Calculated properties

We ran DFT-PBEsol on the band of the C-C stretch of CH3 bonded to C (mixed with the rock of CH3 bonded to C; skeletal bend at C bonded to three C and N; the highest in wavenumber of 3 such; 4 modes per cell) at the reacting site after the step N-H* + Mo(NtBu)2(NMe2)2 → N-Mo(NtBu)2(NMe2)* + HNMe2 on β-Si₃N₄(0001) (NH₂: 6.0 nm⁻², NH: 6.0 nm⁻²) (supercell cross-section 1.5 nm²) (remark: not checked against measurements; the product may have lower forms; rough, from few k-points) and found that its infrared intensity (per cell, summed over both in-plane directions) is 85 km/mol.
When the band of the O-H stretch of weakly hydrogen-bonded OH bonded to Si (the higher in wavenumber of 2 such; 2 modes per cell) at the reacting site before the step O-SiMe3* + AlCl3 → O-AlCl2* + SiMe3Cl (earlier: SiMe3(NMe2) binds at O-H and loses NMe2 as HNMe2) on α-cristobalite SiO2(101) with 4.9 single silanols per nm² (1.6 nm² cell) is calculated with rev-vdW-DF2 (remark: not checked against measurements), the infrared intensity (per cell, field normal to the surface) is 1.1 km/mol.